Simulation summary

Ti1 Zr3 [No. 221] was studied in MACE-MPA-0 (machine-learned potential), where its cell volume per atom equals 22 Å^3/atom.

Within PBEsol, MgHgO2 [R-3m] (+1% uniaxial strain along [1-100]) is found to have a cell volume per atom of 13 Å^3/atom.